DFT results

Calculations on Ta6AuPd (space group Pm-3, no. 200) with SevenNet-l3i5 (machine-learned potential) yield a minimum optical phonon frequency ω_min at the Γ point (imaginary modes negative) of 31.17 cm-1.
With PET-MAD-S 1.6 (machine-learned potential), we obtain for InGaAlN3 (space group Cm, no. 8) a minimum optical phonon frequency ω_min at the Γ point (imaginary modes negative) of 140.4 cm-1.